Simulation summary

compound, system, functional, remark, result
gas-phase dissociation La(OH)(OiPr)2 → La(OiPr)2 + OH, -, B2GP-PLYP-D3(BJ)//ωB97X-D3(BJ), not checked against measurements, bond dissociation energy D_0 5.06 eV
"HNMe2 adsorbed on hydroxylated α-Al2O3(0001), with 5.1 terminal OH and 5.1 bridging OH per nm²", "coverage 0.73 per nm², reacted: C2H8N (with H from the surface, unbound)", RPBE-D3//r2SCAN+rVV10, not checked against measurements; other products may be lower, reactive adsorption energy from the gas (negative if exothermic) -1.86 eV